Crystal & Space group & System & Functional & Remark & Result \\
\hline
amorphous Si3N4 with 4.3×10¹⁴ cm⁻² NH2 and 4.3×10¹⁴ cm⁻² NH & - & reaction Mo(CO)6 → MoC6O6(NH2)* (in which the surface's Si-N bond parts, with what it took from the surface in brackets) at a full inhibitor layer of benzotriazole (bound by benzotriazole + NH2* → C6H4N3* + NH3; 3.4 per nm²), less one molecule per cell,, 1.16 nm² cell, gas at 10 Pa & transition-state theory on r2SCAN+rVV10 & not checked against measurements; from a constrained structure, not a true saddle; its edge-sharing tetrahedra may be unusually reactive; one patch of a glass that a learned potential made; the slab has a lower form; with estimated vibrations & log10(A / s⁻¹) for the reaction from the adsorbed state at 250 °C 12.2; log k (base 10, k in s⁻¹) for the surface reaction from the adsorbed state at 250 °C -22.9 \\
Ce-doped tetragonal Hf0.5Zr0.5O2 (P42/nmc) with 6.25% of the cation sites substituted & - & clamped to the polar phase's (001) plane at -2% biaxial strain, in its own lowest orientation, one quasi-random Hf15Zr15Ce2O64 cell & r2SCAN+rVV10 & - & V per cation 32.90 Å^3; average in-plane normal stress, (σ_1 + σ_2)/2, tension positive -7.8 GPa \\
pseudomorphic Pt/Ir(111) & - & - & rev-vdW-DF2 & the same calculation in r2SCAN+rVV10 missed its lab check on wetting; the program warned about an electronic state & mean adatom binding energy in the first ML, gas-phase atom reference (positive = bound) 6.26 eV \\
conversion of Al(CH3CH(CH2)CH3)2* and RhF6* into Al(CH3CH(CH2)CH3)2F* and RhF5* on aluminum/rhodium-terminated RhAl(110) & - & - & RPBE//rev-vdW-DF2 & this method puts whole depositions too far uphill & reaction energy at infinite separation of the adsorbed species -3.77 eV \\
wurtzite AlN & P63mc, no. 186 & O-Ga pair (O_N–Ga_Al), charge +1, atom: Ga with 3 N at 1.90 to 1.91 Å and 1 O at 2.09 Å, part of the defect & r2SCAN ΔSCF & such values missed their lab check, which had only other elements & Ga 2p core-level binding energy shift relative to substitutional Ga on the Al site in charge state 0 1.18 eV; initial-state term of ΔE_B(Ga 2p) (reference: Ga on the Al site, defect charge 0) 1.11 eV; core-hole screening contribution to the Ga 2p binding-energy shift with respect to substitutional Ga_Al with charge 0 0.07 eV \\
amorphous In2O3 & - & In atom (bonded to 6 O at 2.12 to 2.44 Å), defect-free, quenched sample 3 & r²SCAN & such values missed their lab check, which had only other elements; a learned potential made the glass & ¹¹⁵In quadrupolar coupling constant C_Q 199 MHz; asymmetry η_Q of the quadrupole coupling tensor 0.26 \\
OH/H-terminated GaN(10-10) (one OH per surface Ga, one H per surface N) & - & etch step *Ga + *OH + HI(g) → *Ga-I + H2O(g) (HI turning OH into H2O), 0.99 nm² cell & HSE06-D3(BJ)//r2SCAN+rVV10 & - & calculated E_gap (thin slab, incl. surface states, before reaction) 3.84 eV; slab HOMO energy vs. vacuum before the reaction step -7.14 eV; lowest unoccupied level of the slab relative to the vacuum level before reaction -3.30 eV; calculated band gap E_g of the thin slab after reaction (surface states included, any gas-phase product removed) 3.85 eV; position of the slab's highest occupied electronic level after the step and loss of any gaseous product (vacuum level set to zero) -7.37 eV; vacuum-aligned lowest unoccupied level of the product slab, free of gaseous products -3.53 eV \\
a 2-atom Ir cluster on bare RuAl(110) & - & lowest form found, unreacted with the surface & GGA-PBEsol & the same calculation in r2SCAN+rVV10 missed its lab check & per-atom dissociation energy of the supported cluster into isolated adatoms 0.39 eV; detachment energy of one atom to an isolated adatom 0.77 eV; E_f/atom, referenced to the bulk metal 1.10 eV; energy released per atom on forming the adsorbed cluster from free gas-phase atoms (positive if exothermic) 7.27 eV \\
interstitial molecular O2 in amorphous indium gallium oxide (In:Ga = 3:1) & - & at a site beside a void where it rests at charge 0 as a triplet O2 molecule, with O bonded to no metal, and O bonded to no metal & HISS & a learned potential made the glass; not checked against measurements, and a related check on crystals missed; one site in one model & E_c − ε(2−/0) 0.93 eV; E_c − ε(1−/0) 1.24 eV; E_c − ε(2−/1−) 0.62 eV \\
CH3C(CH3)O adsorbed on an aluminum-terminated γ-TiAl(110) slab & - & - & optB88-vdW//rev-vdW-DF2 & the same calculation in rev-vdW-DF2 missed its lab check on binding energies & ΔG of adsorption at 200 °C and a pressure of 10 Pa, harmonic adsorbate model -0.27 eV; ΔG of adsorption at 300 °C and a pressure of 10 Pa, harmonic adsorbate model 0.02 eV; ΔG of adsorption at 400 °C and a pressure of 10 Pa, harmonic adsorbate model 0.31 eV \\
Br2 on clean NiAl(110) & - & coverage 1.08 per nm², reacted: split into 2 × Br (on Al and Ni), 1 Br-Br bond opened & vdW-DF2 & - & shortest adsorbate–surface Br–Al distance 2.49 angstrom \\
bare TiN (100) substrate & - & Al atom (bonded to O and 2 C, and to N of the surface) of intact adsorbed AlMe2(OiPr), coverage 0.86 per nm² & r2SCAN ΔSCF on r2SCAN+rVV10 geometries & its lab check passed, but had no case like this; its calibration, in a metal, may not carry over; the hole is probably overscreened in this small cell & Al 2p3/2 XPS peak position on a Fermi-referenced binding-energy scale calibrated with one measured line 73.88 eV \\
4H-SiC & - & Pd substitutional on C, 4H polytype, hexagonal (h) C site, charge +2, no free-carrier scattering, 1e20 defects/cm³, averaged over directions & PBEsol (partly with r2SCAN force constants) + T-matrix and Boltzmann transport & the same calculation in r2SCAN missed its lab check on dopants that give free carriers; the defect's scattering is probably a little low; from a small supercell, whose images affect the defect strongly & k_L (T = 300 K, boundary scattering length 20 nm) 24.5 W/(m K); k_L (T = 300 K, boundary scattering length 100 nm) 54.3 W/(m K); k_L (T = 300 K, boundary scattering length 1000 nm) 98.0 W/(m K) \\
CH2NH(a) → CH2N(a) + H(a) on the Cu(111) facet & - & - & r2SCAN+rVV10//rev-vdW-DF2 & not checked against measurements & reaction energy at infinite separation of the adsorbed species -0.01 eV \\
dissociation of RuH2Cl2 into RuH2Cl and Cl in the gas phase & - & - & CCSD(T)//ωB97X-D3(BJ) & not checked against measurements; a species has a lower, rearranged form & ΔE_diss(0 K) 3.78 eV \\
gaseous Ti(NEtMe)2 & - & name: bis(ethylmethylamido)titanium & B2GP-PLYP-D3(BJ)//ωB97X-D3(BJ) & the singlet is spin-contaminated, so the true gap is probably about twice this & singlet–triplet electronic energy gap (E_S − E_T) 0.39 eV \\
aqueous conversion of [Co(C4H5NO4)(H2O)3] (octahedral, quartet, ligand bound by 1 amine N and 2 carboxyl O) to [Co(C4H5NO4)(H2O)2] (trigonal bipyramidal, quartet, ligand bound by 1 amine N and 2 carboxyl O) & - & balanced by liquid water; ligand, in any protonation state: iminodiacetate & LC-ωPBE-D3(BJ)/SMD//B3LYP-D4 with no outer waters & not checked against measurements & standard Gibbs energy difference (products − reactants) at 25 °C 4.5 kJ mol⁻¹ \\
amorphous In-Ga oxide (In:Ga = 1:5) & - & O atom (bonded to 3 Ga; 2.60 Å from the defect) at an O vacancy holding one H (charge -1; as H on metal; the missing O was bonded to 3 Ga; nearest metals Ga at 1.9 Å, Ga at 2.0 Å, Ga at 2.6 Å, Ga at 3.2 Å and Ga at 3.4 Å) & LAK on r2SCAN geometries & such values missed their lab check; a learned potential made the glass; metals trap two of the electrons, and in HSE06 such forms are almost never as stable as charge +1 & C_Q(¹⁷O) 4.67 MHz \\
a-Si2N2O with NH2, OH and NH surface densities of 1.7, 3.4 and 3.4 nm⁻² & - & reaction NH2* + BuSH → SBu* + NH3 (BuSH = butanethiol), 1.18 nm² cell & optB88-vdW//r2SCAN+rVV10 & r2SCAN+rVV10 missed its lab check on barriers; its edge-sharing tetrahedra may be unusually reactive; one patch of a glass that a learned potential made; the slab has a lower form & energy barrier with respect to the adsorbed state 1.10 eV; transition-state energy referenced to the reactants at infinite separation 0.25 eV \\
the gas-phase reaction TaH3 → TaH2 + H & - & - & ωB97M(2)//PBE0-D3(BJ) & not checked against measurements; spin-orbit coupling is treated only roughly & bond-breaking enthalpy at 298 K 312.7 kJ mol⁻¹ \\
atomic H adsorbed on Si-terminated CoSi2(111) precovered with 4.0 (Cp) per nm² & - & 1.49 nm² cell & optB88-vdW//rev-vdW-DF2 & the same calculation in rev-vdW-DF2 missed its lab check on clean surfaces & formation energy w.r.t. H2 gas -0.42 eV \\
a free-standing (001) film of 6 cation layers cut from polar orthorhombic (Pca21) Hf0.5Zr0.5O2 & - & polar axis c, Hf and Zr in alternate planes, 1×2 cell, with 2 × (OH⁻ added on the positive face and H⁺ added on the negative face), doped with 2 Gd for Hf and 1 O vacancy per 53 Å² cell, dopants in the middle layers & PBEsol on r2SCAN+rVV10 geometries & not checked against measurements; the doped film is only metastable; sensitive to the arrangement of H; its sign can depend on which middle layer the dopants took & change in the vacuum level difference across the slab relative to the undoped slab (positively polarised face minus negatively polarised face) 0.19 eV \\
wurtzite GaN alloyed with Sr and Ti at 12.5% and 12.5% of the cation sites, respectively & - & stress-free, one quasi-random Ga36Sr6Ti6N48 cell, uniform polarization reversal through the layered hexagonal structure & GGA-PBEsol & not checked against measurements & ferroelectric switching barrier 325.0 meV per formula unit; energy of the polarization-reversed state with respect to the starting state, for a fixed dopant arrangement -2.8 meV per formula unit; half the switched polarization along c 123.1 μC/cm2 \\
Ag cluster with 3 atoms on a free-standing MoS2 single layer containing V_S at one in 16 top S sites & - & lowest form found, unreacted with the surface & rev-vdW-DF2 & the same calculation in r2SCAN+rVV10 missed its lab check; each separated part has a vacancy of its own & per-atom dissociation energy of the supported cluster into isolated adatoms -0.34 eV; detachment energy of one atom to an isolated adatom 0.12 eV \\